{"formula": "cubic Ti3Mn3O", "sg": "No. 227", "xc": "r2SCAN", "formation energy [eV per atom]": -0.9}
{"formula": "Ta2ON2", "sg": "Pca21", "xc": "r2SCAN", "formation energy [eV per atom]": -1.8}
{"formula": "tetragonal Ti5Si4", "sg": "No. 92", "xc": "r2SCAN", "volume [Å³ per atom]": 15}
{"formula": "monoclinic TiW2O6", "sg": "No. 4", "xc": "r2SCAN+U", "volume [Å³ per atom]": 11}
{"formula": "triclinic RuIrO3", "sg": "No. 1", "xc": "r2SCAN", "largest atomic moment [μB]": 0.61, "magnetisation [T]": 0.00, "size of the spin polarisation at Fermi level [%]": 1}
{"formula": "Bi", "sg": "R-3", "xc": "r2SCAN+rVV10", "net magnetic moment [μB per atom]": 0.0}
{"formula": "Na2MgS2", "sg": "Ibam", "xc": "HSE06", "net magnetic moment [μB per atom]": 0.0}
{"formula": "monoclinic NbMo4N3", "sg": "No. 12", "xc": "r2SCAN", "shear modulus [GPa]": 150.1, "Young's modulus [GPa]": 386}
{"formula": "Sn4PoSe3", "sg": "Pm-3m", "xc": "r2SCAN+rVV10", "shear modulus [GPa]": 30, "Young's modulus [GPa]": 76}
{"formula": "hexagonal Zr3Co3GeSi2", "sg": "No. 189", "xc": "r2SCAN", "volume [Å³ per atom]": 15}
{"formula": "monoclinic CoInIrS4", "sg": "No. 11", "xc": "r2SCAN+rVV10", "volume [Å³ per atom]": 20}
{"formula": "cubic Ca3AgO4", "sg": "No. 221", "xc": "r2SCAN", "density [g/cm³]": 4.55, "energy above competing phases [meV/atom]": 7, "cohesive energy [eV/atom]": 5.03, "states at Fermi level [per eV per atom]": 0.16}